TlSrMnBr6 [P-3] was studied in r2SCAN+U+rVV10, where its centroid of the occupied Br 4p PDOS (E_VBM = 0) equals -1.82 eV.

Within r2SCAN+rVV10, Na₂CdUSe₄ (sodium cadmium uranium selenide) [#10] is found to have a centroid of the occupied Se 4p PDOS (E_VBM = 0) of -2.64 eV.

KSbS₂ [#13] was studied in r2SCAN+rVV10, where its centroid of the occupied S 3p PDOS (E_VBM = 0) equals -1.94 eV.

Within r2SCAN+rVV10, Pb₂CdBr₆ (lead cadmium bromide) [#147] is found to have a centroid of the occupied Br 4p PDOS (E_VBM = 0) of -1.59 eV.